DFT results

Task: estimate the DFT (PBEsol) result for Sc5B2N7 (R3m).
Answer: atomic volume 12 Å^3/atom

Q: What does DFT (PBE) give for ordered InGa₀.₅Al₀.₅O₃ (R3) (at 2.5 gigapascals)?
A: The relative change in volume ΔV/V_0 is -1.516 %.

Task: estimate the r2SCAN meta-GGA result for ordered Cd₀.₅Zn₀.₅O (R3m).
Answer: atomic volume 14 Å^3/atom

Q: What does DFT-LDA give for PbCdSn₂S₄ (C2/m)?
A: The formation enthalpy is -0.5 eV per atom.

Task: estimate the PET-OMat-S (machine-learned potential) result for Ni₂AgSn (Fm3̄m) (remark: without LO-TO splitting).
Answer: ω_max(Γ) 198 cm⁻¹

Task: estimate the r2SCAN meta-GGA result for RbAgIn₂Br₈ (P1̄) (at 2 gigapascals).
Answer: effective mass of electrons 0.40 mₑ

Task: estimate the DFT (PBE) result for L12 TaCo₃.
Answer: K_0 248 GPa

Task: estimate the PET-OMAD-S (machine-learned potential) result for Ti3Mo3C5 (Cm).
Answer: formation enthalpy -0.6 eV per atom